Calculated properties

| compound | space group | theory | remark | energy of mixing from YInSc2Te2 and LaInSc2Te2 in the P4mm structure [meV/atom] |
|---|---|---|---|---|
| LaYIn₂Sc₄Te₄ | I4mm, No. 107 | r2SCAN meta-GGA | doubtful: the cell and its end members may not have kept one structure | 3.112 |